DFT results

Calculations on Mg$_2$SbAsSe$_6$ (R3, no. 146) with PBEsol+D3 yield a formation energy referenced to the R-3 phases of MgSbSe$_3$ and MgAsSe$_3$ of 3.128 meV per atom.